{"formula": "amorphous HfO2 with 6.7 OH per nm²", "case": "Si atom (bonded to F and 3 C) of intact adsorbed SiMe3F, coverage 0.84 per nm²", "xc": "PBEsol ΔSCF on r²SCAN+rVV10 geometries", "remark": "not checked against measurements; one small patch, and a learned potential made the glass", "core-level Si 2p3/2 binding-energy shift (relative to Si bonded to F and 3 C in gaseous SiMe3F) [eV]": -0.54}